Simulation summary

Compound & Symmetry & Theory & Smallest vertical gap relative to the band gap E$_{g}$, both from DD-r2SCANH [eV] \\
\hline
LiLaTa2O7 & I-4m2 & DD-r2SCANH with spin-orbit coupling & 0.20 \\
4H-plumbous iodide & - & DD-r2SCANH with spin-orbit coupling & 0.00 \\
tetragonal potassium azide & - & DD-r2SCANH & 0.00 \\
Cs2Ba2SnTe & P21/m & DD-r2SCANH with spin-orbit coupling & 0.00 \\
KAgTe & P4/nmm & DD-r2SCANH with spin-orbit coupling & 0.00 \\
AuSiP & R3m & DD-r2SCANH with spin-orbit coupling & 0.06 \\
K3TlF4 & Pm-3m & DD-r2SCANH with spin-orbit coupling & 0.00 \\
spinel ZnSc$_{2}$S$_{4}$ & - & DD-r2SCANH with spin-orbit coupling & 0.00 \\
BiMgO(BO$_{3}$) & Pnma & DD-r2SCANH with spin-orbit coupling & 0.14 \\
spinel Y$_{2}$CdS$_{4}$ & - & DD-r2SCANH with spin-orbit coupling & 0.00 \\
silver metaniobate (AgNbO$_{3}$) & Pmc2$_{1}$ & DD-r2SCANH with spin-orbit coupling & 0.23 \\
LaScS$_{3}$ & Cmcm & DD-r2SCANH with spin-orbit coupling & 0.58 \\